First-principles data

crystal; system; theory; remark; result
one N atom replacing one O atom in amorphous In-Ga-Zn oxide (In:Ga:Zn atomic ratio 1:1:4); site bonds in the undoped host: Ga–O 1.83 Å, Zn–O 1.98 Å, In–O 2.05 Å, E_F = E_VBM + E_g, atomic references ½N2 and ½O2; HSE06 hybrid DFT; "a learned potential made the glass; not checked against measurements, and a related check on crystals missed; a single hole may be bound too weakly; one site in one model"; E^f (q = 0) 4.78 eV
OH on the Si-terminated (111) surface of CoSi2 precovered with 10.8 O/nm²; supercell area of 1.12 nm²; RPBE//rev-vdW-DF2; "the same calculation in rev-vdW-DF2 missed its lab check on clean surfaces; the surface itself rearranges; the layer rearranges into a lower form than its reference; an adsorbed state may be short-lived; the layer has a lower arrangement that the search missed; may include a further rebuilding of the surface"; "formation energy (reference species: H2O(g), H2(g)) -1.47 eV; change in E_ads with respect to the pristine surface (positive = less strongly bound) -1.09 eV"
F on O's site in amorphous In-Ga-Zn oxide (In:Ga:Zn = 2:3:1); at an O site originally bonded to Ga at 1.86 Å, In at 2.05 Å, Ga at 2.23 Å, Fermi level at the conduction band minimum, against ½F2 and ½O2; HISS; "a learned potential made the glass; not checked against measurements; one site in one model; may include the glass's own relaxation"; "E^f (q = +1) -0.05 eV; E^f (q = -1) -0.51 eV"
C adatom on Al/Sc-terminated Al3Sc(111) at an initial N coverage of 13.8 nm⁻²; supercell area of 1.16 nm²; r²SCAN+rVV10//rev-vdW-DF2; "the same calculation in rev-vdW-DF2 missed its lab check on clean surfaces; the surface itself rearranges; the layer rearranges into a higher form than its reference, and a lower one may exist; an adsorbed atom has sunk below the surface; an adsorbed state may be short-lived; the layer has a lower arrangement that the search missed; the layer is metastable"; "formation energy (reference species: CH4(g), H2(g)) 2.89 eV; change in E_ads with respect to the pristine surface (positive = less strongly bound) 1.39 eV"
one added water molecule (whole or as two hydroxyls) in amorphous In-Ga oxide (In:Ga = 3:1); at a site beside a void where it rests at charge 0 as two hydroxyls, with O bonded to Ga at 1.94 Å, In at 2.18 Å, and O bonded to In at 2.21 Å, In at 2.23 Å, Fermi level at the conduction band minimum, against water vapour; DD-PBE0; "a learned potential made the glass; not checked against measurements, and a related check on crystals missed; without dispersion; one site in one model"; E^f (q = 0) -1.05 eV
a-InGaZnO4 with interstitial Cl; at a site where it rests at charge -1 as a chloride ion, with Cl bonded to In at 2.47 Å, In at 2.68 Å, Zn at 2.70 Å, In at 2.82 Å, Fermi level at the conduction band minimum, against ½Cl2; HSE06 (relaxed in HSE06); "a learned potential made the glass; not checked against measurements; one site in one model"; E^f (q = -1) -0.58 eV
CHOH on the Si-terminated (021) facet of TiSi2 in the C49 structure (axis convention a < c < b); -; r²SCAN+rVV10//rev-vdW-DF2; the same calculation in rev-vdW-DF2 missed its lab check; E_form (ref. CH4(g), H2O(g), H2(g)) 1.64 eV
Ni(CH3CH(CH2)CH3)Cl adsorbed on Al/Ni-terminated NiAl(110); -; RPBE//rev-vdW-DF2; the same calculation in rev-vdW-DF2 missed its lab check; ΔE_f [Ni(s), CH4(g), HCl(g), H2(g) reference] 3.12 eV